Computed values

Compound & System & Theory & Remark & Result \\
\hline
surface reaction CHNH_ads → HCN_ads + H_ads on CoSi(100), Co/Si termination & - & rev-vdW-DF2 & - & N-H bond length in the transition state (breaking bond) 1.55 Å; magnitude of the TS imaginary frequency with the slab atoms held fixed 919 cm⁻¹; net atomic Bader charges summed over the adsorbate in the transition state -1.61 e; zero-point energy correction to the forward activation energy -0.17 eV \\
the reaction N2H4* → NH2NH* + H* on Mo(110) precovered with 7.1 F per nm² & 1.12 nm² cell & rev-vdW-DF2 & the layer rearranges into a higher form than its reference, and a lower one may exist & N-H bond length in the transition state (breaking bond) 1.32 Å; magnitude of the TS imaginary frequency with the slab atoms held fixed 1156 cm⁻¹; net atomic Bader charges summed over the adsorbate in the transition state -0.16 e; zero-point energy correction to the forward activation energy -0.21 eV \\
the reaction Mo((CH3)3CNH)((CH3)3CN)(NH2)* → Mo((CH3)3CN)2(NH2)* + H* on Mo/N-terminated β-Mo2N(001) & - & rev-vdW-DF2 & the barrier may be too low, as DFT didn't follow the whole path & N-H bond length in the transition state (breaking bond) 1.36 Å; magnitude of the TS imaginary frequency with the slab atoms held fixed 1355 cm⁻¹; net atomic Bader charges summed over the adsorbate in the transition state -0.97 e; zero-point energy correction to the forward activation energy -0.21 eV \\
CH$_{2}$NH$_{2}$* → CH$_{2}$NH* + H* on Ru(10-15) & - & rev-vdW-DF2 & - & N-H bond length in the transition state (breaking bond) 1.51 Å; magnitude of the TS imaginary frequency with the slab atoms held fixed 1133 cm⁻¹; net atomic Bader charges summed over the adsorbate in the transition state -0.35 e; zero-point energy correction to the forward activation energy -0.26 eV \\
reaction Ta(N(CH3)2)4(NH2)* → Ta(HN(CH3)2)(N(CH3)2)3(NH)* on N-terminated ε-TaN(10-11) & - & rev-vdW-DF2 & - & N-H bond length in the transition state (breaking bond) 1.23 Å; forming N-H bond distance at the TS 1.40 Å; magnitude of the TS imaginary frequency with the slab atoms held fixed 1123 cm⁻¹; net atomic Bader charges summed over the adsorbate in the transition state -0.30 e; zero-point energy correction to the forward activation energy -0.14 eV \\
elementary step *Ti(NH) → *TiN + *H over N/Ti-terminated TiN(100) & - & rev-vdW-DF2 & the barrier may be too low, as DFT didn't follow the whole path & N-H bond length in the transition state (breaking bond) 1.45 Å; magnitude of the TS imaginary frequency with the slab atoms held fixed 1241 cm⁻¹; net atomic Bader charges summed over the adsorbate in the transition state -0.13 e; zero-point energy correction to the forward activation energy -0.08 eV \\
the reaction NH3* + F* → NH2* + HF* on Al/Ni-terminated NiAl(110) & - & rev-vdW-DF2 & - & N-H bond length in the transition state (breaking bond) 1.57 Å; forming H-F bond distance at the TS 1.07 Å; magnitude of the TS imaginary frequency with the slab atoms held fixed 267 cm⁻¹; net atomic Bader charges summed over the adsorbate in the transition state -0.84 e; zero-point energy correction to the forward activation energy -0.12 eV \\
CNH* → CN* + H* on Rh(111) & - & rev-vdW-DF2 & - & N-H bond length in the transition state (breaking bond) 1.37 Å; magnitude of the TS imaginary frequency with the slab atoms held fixed 1127 cm⁻¹; net atomic Bader charges summed over the adsorbate in the transition state -0.39 e; zero-point energy correction to the forward activation energy -0.19 eV \\
the reaction NH3* + F* → NH2* + HF* on Cu(111) & - & rev-vdW-DF2 & - & N-H bond length in the transition state (breaking bond) 1.54 Å; forming H-F bond distance at the TS 1.04 Å; magnitude of the TS imaginary frequency with the slab atoms held fixed 145 cm⁻¹; net atomic Bader charges summed over the adsorbate in the transition state -0.55 e; zero-point energy correction to the forward activation energy -0.10 eV \\
CHNH_ads → HCN_ads + H_ads on silicon-terminated NbSi$_{2}$(10-12) & - & rev-vdW-DF2 & the surface itself rearranges & N-H bond length in the transition state (breaking bond) 1.48 Å; magnitude of the TS imaginary frequency with the slab atoms held fixed 1288 cm⁻¹; net atomic Bader charges summed over the adsorbate in the transition state -1.58 e; zero-point energy correction to the forward activation energy -0.22 eV \\
NH$_{2}$* + O* → NH* + OH* on Ni(111) & - & rev-vdW-DF2 & - & N-H bond length in the transition state (breaking bond) 1.35 Å; forming H-O bond distance at the TS 1.22 Å; magnitude of the TS imaginary frequency with the slab atoms held fixed 1526 cm⁻¹; net atomic Bader charges summed over the adsorbate in the transition state -1.21 e; zero-point energy correction to the forward activation energy -0.18 eV \\
elementary reaction NH$_{2}$* → NH* + H* on Si-terminated MoSi$_{2}$(112) (tetragonal phase) at a preadsorbed Si coverage of 16.9 nm⁻² & periodic surface cell of 1.24 square nanometres & rev-vdW-DF2 & the layer has a lower arrangement that the search missed; the surface itself rearranges; the layer rearranges into a lower form than its reference & N-H bond length in the transition state (breaking bond) 1.43 Å; magnitude of the TS imaginary frequency with the slab atoms held fixed 1358 cm⁻¹; net atomic Bader charges summed over the adsorbate in the transition state -1.23 e \\
reaction NH* + O* → OH* + N* on Si-terminated ZrSi2(021) (axes c < a < b) & - & rev-vdW-DF2 & - & N-H bond length in the transition state (breaking bond) 1.42 Å; forming H-O bond distance at the TS 1.15 Å; magnitude of the TS imaginary frequency with the slab atoms held fixed 989 cm⁻¹; net atomic Bader charges summed over the adsorbate in the transition state -2.62 e; zero-point energy correction to the forward activation energy -0.12 eV \\
CHNH$_{2}$_ads → CHNH_ads + H_ads on aluminum-terminated RuAl(100) & - & rev-vdW-DF2 & - & N-H bond length in the transition state (breaking bond) 1.30 Å; magnitude of the TS imaginary frequency with the slab atoms held fixed 1304 cm⁻¹; net atomic Bader charges summed over the adsorbate in the transition state -1.41 e; zero-point energy correction to the forward activation energy -0.18 eV \\
elementary step NH$_{2}$* + O* → NH* + OH* on Al/Ir-terminated IrAl(110) & - & rev-vdW-DF2 & - & N-H bond length in the transition state (breaking bond) 1.31 Å; forming H-O bond distance at the TS 1.20 Å; magnitude of the TS imaginary frequency with the slab atoms held fixed 1135 cm⁻¹; net atomic Bader charges summed over the adsorbate in the transition state -1.73 e; zero-point energy correction to the forward activation energy -0.14 eV \\
the reaction NH* → H* + N* on Ir(111) precovered with 5.8 NH per nm² & 1.03 nm² cell & rev-vdW-DF2 & the layer rearranges into a higher form than its reference, and a lower one may exist & N-H bond length in the transition state (breaking bond) 1.42 Å; magnitude of the TS imaginary frequency with the slab atoms held fixed 1150 cm⁻¹; net atomic Bader charges summed over the adsorbate in the transition state -0.62 e; zero-point energy correction to the forward activation energy -0.16 eV \\
N$_{2}$H$_{4}$* + Cl* → NH$_{2}$NH* + HCl* on W(110) & - & rev-vdW-DF2 & - & N-H bond length in the transition state (breaking bond) 1.49 Å; forming H-Cl bond distance at the TS 1.46 Å; magnitude of the TS imaginary frequency with the slab atoms held fixed 438 cm⁻¹; net atomic Bader charges summed over the adsorbate in the transition state -0.61 e; zero-point energy correction to the forward activation energy -0.18 eV \\
surface reaction CHNH_ads → HCN_ads + H_ads on CoAl(110), Al/Co termination & - & rev-vdW-DF2 & - & N-H bond length in the transition state (breaking bond) 1.37 Å; magnitude of the TS imaginary frequency with the slab atoms held fixed 1202 cm⁻¹; net atomic Bader charges summed over the adsorbate in the transition state -1.29 e; zero-point energy correction to the forward activation energy -0.19 eV \\
reaction HMe-amd* → Me-amd* + H* on Si-terminated NiSi2(111) & HMe-amd: N,N'-dimethylacetamidine, Me-amd: N,N'-dimethylacetamidinate & rev-vdW-DF2 & - & N-H bond length in the transition state (breaking bond) 1.53 Å; magnitude of the TS imaginary frequency with the slab atoms held fixed 966 cm⁻¹; net atomic Bader charges summed over the adsorbate in the transition state -0.81 e; zero-point energy correction to the forward activation energy -0.20 eV \\
the reaction NH3* + O* → NH2* + OH* on Al-terminated θ-CuAl2(001) & - & rev-vdW-DF2 & - & N-H bond length in the transition state (breaking bond) 2.59 Å; forming H-O bond distance at the TS 0.98 Å; magnitude of the TS imaginary frequency with the slab atoms held fixed 171 cm⁻¹; net atomic Bader charges summed over the adsorbate in the transition state -1.76 e; zero-point energy correction to the forward activation energy -0.06 eV \\
the reaction NH3* + Cl* → NH2* + HCl* on Ni-terminated δ-Ni2Si(100) (axes b < a < c) & - & rev-vdW-DF2 & - & N-H bond length in the transition state (breaking bond) 1.84 Å; forming H-Cl bond distance at the TS 1.35 Å; magnitude of the TS imaginary frequency with the slab atoms held fixed 117 cm⁻¹; net atomic Bader charges summed over the adsorbate in the transition state -0.61 e; zero-point energy correction to the forward activation energy -0.14 eV \\
CH$_{2}$NH$_{2}$* → CH$_{2}$NH* + H* on the Si-terminated C54-TiSi$_{2}$(111) surface & - & rev-vdW-DF2 & - & N-H bond length in the transition state (breaking bond) 1.40 Å; magnitude of the TS imaginary frequency with the slab atoms held fixed 1202 cm⁻¹; net atomic Bader charges summed over the adsorbate in the transition state -1.15 e; zero-point energy correction to the forward activation energy -0.18 eV \\
the reaction Hf(N(CH3)2)(NH3)* → Hf(N(CH3)2)(NH2)* + H* on Hf/N-terminated HfN(100) & - & rev-vdW-DF2 & the program warned about an electronic state; the barrier may be too low, as DFT didn't follow the whole path & N-H bond length in the transition state (breaking bond) 1.29 Å; magnitude of the TS imaginary frequency with the slab atoms held fixed 1206 cm⁻¹; net atomic Bader charges summed over the adsorbate in the transition state -0.14 e; zero-point energy correction to the forward activation energy -0.16 eV \\
the reaction CHNH* → HCN* + H* on Si-terminated Mo3Si(110) & - & rev-vdW-DF2 & - & N-H bond length in the transition state (breaking bond) 1.54 Å; magnitude of the TS imaginary frequency with the slab atoms held fixed 1263 cm⁻¹; net atomic Bader charges summed over the adsorbate in the transition state -1.58 e; zero-point energy correction to the forward activation energy -0.19 eV \\